## hydroxylated monoclinic (1̄11) HfO₂ with surface densities of 2.3 × 10¹⁴ cm⁻² terminal OH, 2.3 × 10¹⁴ cm⁻² bridging OH and 2.3 × 10¹⁴ cm⁻² H₂O, surface Hf atom (bonded to 7 O, and to F of the adsorbate; 2.4 Å below the adsorbate-free surface's top heavy atom) beside intact adsorbed MoF6, adsorption density 0.76 nm⁻²
PBEsol ΔSCF on r2SCAN+rVV10 geometries results
remark: its lab check passed, but had no case like this; a bond of the surface opens; less sure for a transition metal in a compound
Hf 4f7/2 BE shift from the substrate signal: 0.47 eV